At the rev-vdW-DF2//r2SCAN+rVV10 level, benzene adsorbed on bare Cu2O(111) (non-dissociative adsorption, θ = 0.81 nm⁻²) shows an adsorbate binding energy E$_b$ (more negative = stronger binding) of -0.94 eV.

At the r2SCAN+rVV10 level, wurtzite Al0.67Sc0.33N with Y on 8.33% of the cation sites ((0001) film at -2% biaxial strain, one quasi-random Al28Sc16Y4N48 cell, uniform polarization reversal through the layered hexagonal structure) shows a volume per cation site at the transition state of 20.96 Å^3, a ratio of lattice constants c/a at the transition state of 1.397 and a calculated E$_{gap}$ (at the transition state) of 1.40 eV.

At the CCSD(T)//ωB97X-D3(BJ) level, the gas-phase ion-pair formation e⁻ + TeMeBr → TeMe⁺ + Br⁻ + e⁻ (remark: not checked against measurements) shows an E$_{th}$ (thermochemical, 0 K) of 7.19 eV.

According to PBEsol on HSE06 geometries, the point defect N$_{\mathrm{i}}$ in monoclinic InGaZnO$_4$ (P2/m, No. 10) (Ga and Zn ordered in rows, charge +1, spin 1, about Cs symmetry, nucleus: O with 2 Ga at 1.87 to 2.06 Å and 2 Zn at 1.98 to 1.99 Å, 3.57 Å from the atom with the most spin) (remark: this charge is never the stable one) has an isotropic part of the ¹⁷O hyperfine tensor of -4.20 MHz, a ¹⁷O anisotropic hfi parameter (A∥ − a)/2 of -1.68 MHz, a quadrupolar coupling constant χ of oxygen-17 of -2.38 MHz and a net spin within the atom's Voronoi cell of 0.023 electrons.